- BaSnO2 in P4mm, on the lattice of PbSnO2: HSE06@PBE calculated band gap E_g 1.87 eV